Simulation summary

m-HfO2, carbon–silicon defect pair (C_O–Si_Hf), O site with 4 Hf ligands, mean bond length 2.20 Å, net spin moment 1 μB when the charge is +1 and 0 μB when it is 0
functional: HSE
remark: it has rearranged away from the named sites; one charge is never the lowest (negative U); such energies were too low in their lab check
vertical emission energy for radiative capture of an electron by the defect in charge state +1: 1.00 eV
vertical absorption energy for exciting an electron from the defect at charge 0 to the conduction band: 3.37 eV

α-quartz SiO2, carbon–lithium defect pair (C_O–Li_i), μ_tot(q = +1) = 2 μB, μ_tot(q = 0) = 1 μB, q = +1 in a metastable atomic configuration
functional: r²SCAN
remark: the pair isn't bound at some charges; such energies were too low in their lab check
vertical emission energy for radiative capture of an electron by the defect in charge state +1: 4.37 eV
E_opt (vertical), hole photoionization to the valence band from charge +1: 2.23 eV

monoclinic ZrO2 (P21/c), interstitial C, net spin 1 μB at charge -1 and 0 μB at charge -2, in a metastable form at charge -1
functional: HSE
remark: one charge is never the lowest (negative U); such energies were too low in their lab check
vertical emission energy for radiative capture of an electron by the defect in charge state -1: 0.97 eV
vertical absorption energy for exciting an electron from the defect at charge -2 to the conduction band: 3.16 eV

Si-I, arsenic–zinc defect pair (As_Si–Zn_Si), spin-polarized, total moment 1 μB at charge state 0 and 0 μB at charge state -1
functional: r²SCAN
remark: less sure for a partly filled level; depends on the cell's size; such energies were too low in their lab check
vertical emission energy for radiative capture of an electron by the defect in charge state 0: 0.55 eV
vertical absorption energy for exciting an electron from the defect at charge -1 to the conduction band: 0.63 eV
vertical emission energy for recombination of a valence band hole with the defect in charge state -1: 0.15 eV
E_opt (vertical), hole photoionization to the valence band from charge 0: 0.22 eV

corundum (Al2O3), interstitial silver (Ag_i), spin-polarized, total moment 1 μB at charge state +2 and 0 μB at charge state +1
functional: HSE
remark: the same atoms are lower as another defect; such energies were too low in their lab check
vertical emission energy for radiative capture of an electron by the defect in charge state +2: 4.85 eV
vertical absorption energy for exciting an electron from the defect at charge +1 to the conduction band: 7.44 eV
vertical emission energy for recombination of a valence band hole with the defect in charge state +1: 0.67 eV
E_opt (vertical), hole photoionization to the valence band from charge +2: 3.27 eV

wurtzite GaN, boron–beryllium defect pair (B_Ga–Be_Ga), spin-polarized, total moment 1 μB at charge state 0 and 0 μB at charge state -1
functional: HSE
remark: the pair isn't bound at some charges; such energies were too low in their lab check
vertical emission energy for radiative capture of an electron by the defect in charge state 0: 1.24 eV
E_opt (vertical), hole photoionization to the valence band from charge 0: 1.97 eV

monoclinic InGaZnO4 (P2/m), zinc–vacancy defect pair (Zn_Ga–V_Ga), ordered cations, spin moment of 3 μB in the +1 charge state and 2 μB in the 0 charge state, with the +1 state in a metastable geometry
functional: DD-r2SCAN
remark: the same atoms are lower as another defect; such values missed their lab check
vertical emission energy for radiative capture of an electron by the defect in charge state +1: 1.66 eV
E_opt (vertical), hole photoionization to the valence band from charge +1: 2.42 eV

wurtzite AlN, strontium substituting for aluminum (Sr_Al), spin-polarized, total moment 1 μB at charge state 0 and 0 μB at charge state -1
functional: HSE
remark: such energies were too low in their lab check
vertical emission energy for radiative capture of an electron by the defect in charge state 0: 3.45 eV
vertical absorption energy for exciting an electron from the defect at charge -1 to the conduction band: 5.02 eV
vertical emission energy for recombination of a valence band hole with the defect in charge state -1: 0.58 eV
E_opt (vertical), hole photoionization to the valence band from charge 0: 2.15 eV